1. Gd₃O₇Ru (space group Cmcm), biaxial ε∥ = -0.75%, (010) plane: PBEsol magnetic moment per atom 2.18 Bohr magnetons per atom
2. MgO₈P₂Sn (space group C2/m): LDA (remark: doubtful: it includes the strain energy of another functional's geometry) formation energy -2.52 eV atom⁻¹
3. Ir₄MgSc (space group F4̄3m), +0.5% [111] uniaxial strain: r2SCAN+SOC DOS near EF (about ±0.2 eV) 0.877 states/eV per atom
4. C₁₆H₃₀Si₂ (space group P1̄), external pressure of 2 GPa: rVV10 (remark: without LO-TO splitting) maximum zone-center phonon frequency (no LO-TO splitting) 3067 cm⁻¹
5. MgCu2SiSe4 (space group Pmn21), +1.5% biaxial strain in the (010) plane: PBEsol me* 0.12 m_0
6. HgInLaTe₃ (space group Cmcm): PET-OMat-S (machine-learned potential) formation energy -0.76 eV atom⁻¹
7. Mo₂Si₁₀TaV₂ (space group I4/mmm): optPBE-vdW (remark: doubtful: it includes the strain energy of another functional's geometry) formation energy -0.29 eV atom⁻¹
8. In2PbCl2Br2 (space group C2/m), +2.4% biaxial strain in the (001) plane: r2SCAN+rVV10 volume per atom 32.7 A^3/atom
9. Mg2ZnSe2Te (space group Cmc21): HSE06 calculated band-gap energy 3.07 eV
10. F₂GeO₃S₂ (space group P3₁21): r2SCAN+D3(BJ) volume per atom 17.6 A^3/atom
11. BaCo₄P₈Sr (space group P4/mmm), biaxial ε∥ = +1%, (001) plane: SevenNet-l3i5 (machine-learned potential) volume per atom 17.2 A^3/atom
12. AgRu₃Ti₈ (space group P4/mmm): optB88-vdW DOS near EF (about ±0.4 eV) 0.908 states/eV per atom